DFT results

PBEsol gives orthorhombic SnTa3 (space group Cmmm) a theoretical energy band gap of 0.00 eV. In experiments on SnTa3 (A15, Pm-3n), the band gap is 0 eV (a metal, no gap).
DD-r2SCANH gives orthorhombic ZnBaTe2O7 (space group Ama2) (biaxial ε_∥ = -2%, (001) plane) a theoretical energy band gap of 4.82 eV.
HSE06 predicts that hexagonal RuLa (space group P63/mmc) has a theoretical energy band gap of 0.00 eV.
HSE06 gives hexagonal In3RhZr3Ge2 (space group P-62m) a theoretical energy band gap of 0.00 eV.
r2SCAN+rVV10 predicts that orthorhombic ZnNiSc2 (space group Amm2) (in the Y2NiZn lattice) has a theoretical energy band gap of 0.00 eV.
AM05 gives tetragonal La5Te (space group P4/mmm) a theoretical energy band gap of 0.00 eV.
DD-r2SCANH predicts that Sc2PbTiO6 (space group R3) (+3.6% biaxial strain in the (0001) plane) has a theoretical energy band gap of 4.02 eV.
MS2 predicts that tetragonal AgLaO (space group P4/nmm) has a theoretical energy band gap of 0.00 eV.
HSE06 predicts that tetragonal Mo4Al (space group I4/m) has a theoretical energy band gap of 0.00 eV.
v2-sregTM gives Hf2TaSe4Te2 (space group P3m1) (+0.5% uniaxial strain along [1-100]) a theoretical energy band gap of 0.00 eV.
LDA gives hexagonal BeKP (space group P-6m2) a theoretical energy band gap of 0.97 eV.
r2SCAN+D3(BJ)-ATM predicts that rhombohedral SnCa3Sr3S8 (space group R-3m) (uniaxially strained by +1.5% along [11-20]) has a theoretical energy band gap of 1.46 eV.
HSE12s predicts that monoclinic Si (elemental silicon) (space group P21/m) has a theoretical energy band gap of 0.75 eV. Measurements on Si (diamond structure, Fd-3m) find a band gap of 1.1 eV (0 K).
PBEsol predicts that rhombohedral Ga2Ti3 (space group R-3m) has a theoretical energy band gap of 0.00 eV.
HISS gives trigonal WHf2S3Se3 (space group P3m1) a theoretical energy band gap of 0.00 eV.
N12-SX gives In3AlAs3Sb (space group Pmm2) (at 0.5 GPa) a theoretical energy band gap of 0.63 eV.